1. Sc4C5 (space group P2/m): r2SCAN+rVV10 mean atomic volume 12.7 Å³/atom
2. IrCr3(321) (space group Pm-3n): r2SCAN meta-GGA surface energy per unit area 2.45 J m⁻²
3. Al4ZrC4(0001) (space group P-3m1): r2SCAN meta-GGA surface energy per unit area 1.20 J m⁻²
4. ZrCu7Al5 (space group Imm2): r2SCAN meta-GGA calculated energy gap 0.00 eV